Computed values

According to TASK, In4Ga3AlAs8 [P-4m2] has a calculated bandgap energy of 1.05 eV.
According to MACE-MPA-0 (machine-learned potential), Mg<sub>2</sub>CuAlTe<sub>4</sub> [I-42m, no. 121] has an average volume per atom of 31.3 Å³ per atom.